{"compound": "orthorhombic Sr2SmCu2GaO7", "space_group": "Ima2", "method": "r²SCAN+U", "occupation n_5d per Sm atom": 1.3, "band center ε_5d − E_VBM of occupied Sm states [eV]": -3.27, "occupation n_3d per Cu atom": 9.2, "band center ε_3d − E_VBM of occupied Cu states [eV]": -3.72, "occupation n_4s per Ga atom": 0.5, "band center ε_4s − E_VBM of occupied Ga states [eV]": -5.57}
{"compound": "monoclinic Hf2Co4Ga3", "space_group": "C2/m", "method": "r²SCAN", "single-crystal elastic constant C44 [GPa]": 64.7, "single-crystal elastic constant C55 [GPa]": 47.9, "single-crystal elastic constant C66 [GPa]": 78.1, "single-crystal elastic constant C15 [GPa]": 14.0, "single-crystal elastic constant C25 [GPa]": 11.8, "single-crystal elastic constant C35 [GPa]": -9.3}